hydroxylated monoclinic ZrO$_2$(-111) with 4.5 bridging OH nm⁻², reaction O-H* + MoO2Cl2 → O-MoO2Cl* + HCl at a full inhibitor layer of bis(dimethylamino)dimethylsilane (bound by SiMe2(NMe2)2 + H* → SiC4H12N* + C2H7N; 2.3 per nm²), 1.33 nm² supercell
functional: r²SCAN+rVV10
remark: not checked against measurements; an unconfirmed saddle; the reference layer relaxed to a lower form
ΔE‡ relative to the separated reactants: 1.41 eV
activation barrier from the adsorbed state: 1.76 eV
inhibitor-induced shift in transition-state energy (inhibited minus uninhibited surface, each at its best site): 3.58 eV

gaseous ScCl3(NCMe), name: (acetonitrile)trichloroscandium
functional: binary-encounter-Bethe (BEB) theory on Hartree-Fock orbitals with an ωB97M-V threshold
remark: not checked against measurements; Hartree-Fock's electronic state may differ from DFT's
total electron impact ionisation cross-section at 100 eV: 17.7 Å²
total electron impact ionisation cross-section at 200 eV: 13.9 Å²
total electron impact ionisation cross-section at 500 eV: 8.13 Å²
total electron impact ionisation cross-section at 1000 eV: 4.92 Å²

nickel monoaluminide (NiAl) (Pm-3m, cubic), self-supporting film (orientation (110), thickness 0.61 nm), 3 atomic layers thick, top surface covered by an ordered chlorine overlayer at 8.6 atoms nm⁻², T = 300 K, current ∥ [1-10]
functional: PBEsol on rescaled r²SCAN geometries
remark: not checked against measurements; the adsorbed atoms are so close that they probably repel and overlap
ballistic electrical conductance per unit width with a rigid -0.2 eV shift of the Fermi level: 3.91 G₀/nm
ballistic electrical conductance per unit width with a rigid -0.1 eV shift of the Fermi level: 4.19 G₀/nm
ballistic electrical conductance per unit width with a rigid +0.1 eV shift of the Fermi level: 5.56 G₀/nm
ballistic electrical conductance per unit width with a rigid +0.2 eV shift of the Fermi level: 6.00 G₀/nm

W (Im-3m), randomly placed P atoms on W sites, 12.0 per 100 lattice sites, atoms at rest, averaged over directions
functional: r²SCAN + Kubo-Greenwood on PBEsol geometries
remark: not checked against measurements; spin-orbit coupling, which is left out, would probably raise it
residual electrical resistivity: 108 μΩ cm
ρ$_{res}$/c (c = defect concentration): 9.0 μΩ cm per % of sites

gaseous Zn(MeCp)2, name: bis(methylcyclopentadienyl)zinc
functional: ωB97X-D3(BJ)
Zn Hirshfeld charge: 0.49 e
least positive Hirshfeld charge on one methylcyclopentadienyl ligand: -0.29 e
most positive Hirshfeld charge on one methylcyclopentadienyl ligand: -0.20 e

a-SiO$_2$ with CH$_3$ bonded to surface Si at 4.1 groups/nm², reacted BCl3 (split into CH3BCl2 (with CH3 from the slab, with no bond to the surface) and Cl (on Si)), surface concentration Γ = 0.69 nm⁻²
functional: r²SCAN on r²SCAN+rVV10 geometries
remark: one small patch, and a learned potential made the glass; other products may be lower
ΔVL on adsorption with respect to the adsorbate-free substrate: 0.37 eV

first transition state in the aqueous oxidation of the Ge-Si bond of Ge(SiH3)(OH)2-SiH3 (a cluster model of SiGe) by H2O2, 2 further explicit waters, etchant at 1 mol/L, multistep oxidation; at this point: Si-O forms and 2 H transfers
functional: B3LYP-D4/C-PCM
Ge–Si distance to the leaving group: 2.419 Å
absolute value of the imaginary frequency: 424 cm^-1

c-boron arsenide, Al$_\text{i}$ center, q = +1
functional: DFT (PBEsol)
remark: rough, as its electronic state depends on the k-points
Al–B distance to the 4 nearest B neighbors: 2.11 Å
Al–As distance to the 6 nearest As neighbors: 2.53 Å

reaction Rh(hfac)(CO)2(g) → Rh(s) + 15/4 C(s) + 5/4 CF4(g) + 2 CO2(g) + HF(g), hfac: hexafluoroacetylacetonate
functional: RPBE//rev-vdW-DF2
remark: this method missed its lab check, putting depositions too far uphill
reaction energy (electronic): -2.98 eV
Gibbs reaction energy at 200 °C, all gases at 1 bar each: -5.03 eV
Gibbs reaction energy at 300 °C, all gases at 1 bar each: -5.43 eV
Gibbs reaction energy at 400 °C, all gases at 1 bar each: -5.82 eV

SiO* on Si-terminated t-WSi$_2$(112)
functional: optB88-vdW//rev-vdW-DF2
remark: the same calculation in rev-vdW-DF2 missed its lab check
adsorption energy ΔE$_{ads}$ (exothermic negative): -2.32 eV
formation energy taking H$_2$O(g), SiH$_4$(g) and H$_2$(g) as reference states: -1.09 eV

non-crystalline In–Ga–Zn oxide with [In]:[Ga]:[Zn] = 2:1:3, O atom (neighbours Zn at 1.92 Å (which has 4 O), Ga at 2.02 Å (5 O), In at 2.26 Å (5 O), In at 2.37 Å (5 O); 2.54 Å from the defect) at an O vacancy (charge +1; the missing O was bonded to 2 In and 2 Zn; nearest metals In at 1.8 Å, Zn at 1.8 Å, Zn at 2.4 Å, In at 2.4 Å and Zn at 3.7 Å)
functional: HSE06 on r²SCAN geometries
remark: a learned potential made the glass; it may ionize in a larger cell; this form is never the stable one in HSE06
s-like net spin within the atom's PAW radius: 0.005 electrons
p-projected spin density integrated over the atomic PAW sphere: 0.062 electrons

the gas-phase insertion In(CH3)3 + SiCl2 → In(SiCl2CH3)(CH3)2
functional: CCSD(T)//ωB97X-D3(BJ)
Δ$_r$H(298 K): -197.0 kJ/mol

gaseous W(CO)5(NCMe), name: (acetonitrile)pentacarbonyltungsten
functional: ωB97M-V//ωB97X-D3(BJ)
energy change on structural relaxation of the cation after vertical ionization: -0.22 eV
E$_{anion}$(relaxed, weakly bound fragments) − E$_{anion}$(neutral geometry): -0.83 eV

O$_2$ as a molecular interstitial in an amorphous oxide with cation composition Ga:Zn = 1:2, q = 0, O$_2$ (triplet), no M–O bonds (M = metal)
functional: r2SCAN meta-GGA
remark: a learned potential made the glass
d(O–O): 1.208 Å
highest harmonic LVM wavenumber of the defect in a rigid host: 1554 cm^-1
mean q$_{Bader}$ of that O: -0.06 e

isolated neutral Zn–Te atom pair, lowest-energy electronic solution found, vs. two non-interacting atoms
functional: scalar-relativistic LDA
remark: not checked against measurements
energy relative to the separated atoms at R = 0.7 Å: 730.1 eV
energy relative to the separated atoms at R = 0.8 Å: 444.0 eV
energy relative to the separated atoms at R = 0.9 Å: 268.8 eV
energy relative to the separated atoms at R = 1 Å: 163.1 eV
energy relative to the separated atoms at R = 1.1 Å: 100.4 eV
energy relative to the separated atoms at R = 1.2 Å: 62.67 eV

reaction Ir(CH3C(O)CC(CH3)O)(acac)2* → Ir(acac)2* + CH3C(O)CC(CH3)O* on Ir(211), acac: acetylacetonate
functional: rev-vdW-DF2
remark: this method puts whole depositions too far uphill
ΔE of reaction with adsorbates at infinite separation: -2.15 eV